We ran r²SCAN on the (100) surface of ε-silver vanadium oxide and found that its surface energy is 0.30 J m⁻².
When tetragonal LaY₄Ag₅ [P4/mmm, tetragonal] is calculated with r²SCAN, the bulk modulus B0 is 68 GPa.
We ran r2SCAN+rVV10 on the (100) surface of orthorhombic Ca₃AlAs₃ [Pnma, orthorhombic] and found that its surface energy is 0.67 J m⁻².
We ran HSE06 on MgV2O6 [C2/m] and found that its E_form is -2.53 eV per atom. Measurements on it find a formation enthalpy of -2208.3 kJ/mol, or -2.5431 eV/atom (298 K).
We ran r²SCAN on monoclinic Tb₂PtZn [P2₁/m, monoclinic] and found that its density is 10.63 g cm⁻³, its ΔE vs. competing phases is 0 meV atom⁻¹ and its N(EF) is 0.69 per eV per atom.
We ran HSE06, as a correction to r2SCAN+rVV10 on the (201) surface of α-cobalt(II) metavanadate [C2/m, monoclinic] and found that its IP (HSE06) is 8.73 eV and its hybrid-functional (HSE06) electron affinity at the most stable facet is 5.73 eV.
We ran r2SCANh on triclinic Y₁₇Bi₆InO₃₆ [P1, triclinic] and found that its volume is 15.4 Å³ per atom.
We ran HSE06 on 2H-copper aluminum dioxide and found that its calculated band gap is 3.53 eV.
We ran learned potential, on a structure that it relaxed and DFT didn't on the (01-18) surface of Ti3WC4 [R-3m] (slab: large) and found that its OH adsorption energy from a machine learning potential (structure relaxed with that potential, not DFT) is 0.01 eV.
We ran r2SCAN+rVV10 on orthorhombic Mg₂VN₃ [Cmc2₁, orthorhombic] and found that its E_form is -1.20 eV per atom.
When orthorhombic Sc₇Ge₂Te₂ [Imm2, orthorhombic] is calculated with r²SCAN, the net magnetization is 0.00 μB per atom.
When the (001) surface of tetragonal ZrGeTe [P4/nmm, tetragonal] is calculated with r2SCAN+rVV10, the surface energy is 0.25 J m⁻².